DFT results

formula, space group, case, method, remark, result, observed
Ag3 Co2 Cu3, "Amm2, no. 38", -, DFT-r2SCAN, -, magnetization M 0.4 μB/atom, -
Cs2 H6 Mn1 Na1, "P-3m1, no. 164", under biaxial strain of +3% in the (0001) plane, DFT-HSE06, -, largest local spin magnetic moment μ_spin 2.141 μ_B, -
Lu5CuSe6S2, R3m, -, DFT-PBEsol, -, formation energy from the elements -1.6 eV atom⁻¹, -
MgAg2GeSe4, Aem2, -, DFT-PBEsol, -, formation energy from the elements -0.3 eV atom⁻¹, -
F4 H1 Na5, "C2/m, no. 12", -, DFT-PBEsol, -, calculated minimum direct energy gap 5.129 eV, -
TaWMoS6, Cm, -2% biaxial strain in the (001) plane, r2SCAN+D3(BJ), -, "near-Fermi-level density of states (DOS, window half-width ≈ 0.2 eV) 0.294 states/eV per atom; strain-induced change in total energy 7.623 meV atom⁻¹; average in-plane stress (σxx + σyy)/2 (tensile > 0) -3.344 GPa", -
β-KrF2, "P42/mnm, no. 136", under an applied pressure of 2 GPa, HSE06+D3, -, calculated minimum direct energy gap 5.311 eV; direction-averaged hole mass mh (harmonic mean) 1.855 mₑ, -
C26H12F6N2S4, P-1, -, rVV10, doubtful, electron effective mass m* 7.74 mₑ, -
Np1 Sn3, "Pm-3m, no. 221", -, DFT-HSE06, -, calculated electronic band gap 0.0 eV, "band gap = 0 eV (a metal, no gap)"
In3 Te4, "R-3m, no. 166", -, r2SCAN+D3(BJ), -, "near-Fermi-level density of states (DOS, window half-width ≈ 0.2 eV) 0.192 states/eV per atom", -
C1 F1 N1, "Pmmn, no. 59", -, r2SCAN+D3(BJ), -, average volume per atom 17 Å³ per atom, -
Ba2SrHgO4, P2/m, -, DFT-PBEsol, doubtful, average nearest-neighbor distance 2.337 angstrom; b 3.960 angstrom; average of the 2 shortest interatomic distances from the Sr site 2.397 angstrom, -